compound & symmetry & case & theory & remark & result \\
\hline
surface reaction CH$_{3}$CH(CH$_{3}$)NC(CH$_{3}$)N_ads → CH$_{3}$C(CH$_{3}$)NC(CH$_{3}$)N_ads + H_ads on NiAl(110), Al/Ni termination & - & - & harmonic transition-state theory on RPBE//rev-vdW-DF2 & - & base-10 logarithm of the forward reaction rate constant in s⁻¹ at 200 °C 0.2; base-10 logarithm of the forward reaction rate constant in s⁻¹ at 300 °C 2.3; base-10 logarithm of the forward reaction rate constant in s⁻¹ at 400 °C 3.8; log10 of the reverse reaction rate per site in s⁻¹ at unit coverages and 300 °C 8.3 \\
clean TiN(100) surface & - & reaction [C2H6N]* + RuCp2 → C5H5* + [C2H6N]Ru(C5H5) (RuCp2 = bis(cyclopentadienyl)ruthenium) at a full inhibitor layer of bis(dimethylamino)dimethylsilane (bound by SiMe2(NMe2)2 → SiC4H12N* + C2H6N*; 1.1 per nm²), 1.78 nm² cell, gas at 10 Pa & transition-state theory on optB88-vdW//r²SCAN+rVV10 & not checked against measurements; a structure isn't fully relaxed; an upper limit; from a constrained structure, not a true saddle; its electronic state is in doubt; with estimated vibrations & log k (base 10, k in s⁻¹) for the surface reaction from the adsorbed state at 250 °C -20.9 \\
amorphous HfO$_{2}$ surface with OH at an areal density of 6.7 nm⁻² & - & O atom (bonded to C and Si, and to Hf of the surface; one of 2 alike) of intact adsorbed Si(OEt)4, coverage 0.84 per nm² & r²SCAN ΔSCF on r²SCAN+rVV10 geometries & its lab check passed, but had no case like this; one small patch, and a learned potential made the glass; a bond of the surface opens & oxygen 1s ionisation energy referred to the adsorbate-free surface's vacuum level after calibration against a single measured line 537.27 eV; ΔE$_{B}$(O 1s) relative to the substrate line 2.92 eV; O 1s initial-state shift vs. the substrate line 1.93 eV; core-hole screening contribution to the O 1s BE shift relative to the substrate signal 0.99 eV \\
Pd$_{2}$Al$_{3}$ & #164 & Al_Pd-V_Pd pair & DFT-r2SCAN & not checked against measurements & association energy (Pd vacancy and Al on Pd's site, positive = bound) 0.20 eV \\